DFT results

According to r2SCAN+rVV10, cubic Sr3Ta4O12 [Im-3, no. 204] has a bulk modulus B of 196 GPa.
According to r2SCAN, tetragonal Fe2Co4GaSi [P4/mmm, no. 123] has a bulk modulus B of 215 GPa.
According to r2SCAN, orthorhombic Y2Zn3 [Immm, no. 71] has a bulk modulus B of 70 GPa.
At the r2SCAN+U level, PtVO4 [Cmmm] shows a bulk modulus B of 265 GPa.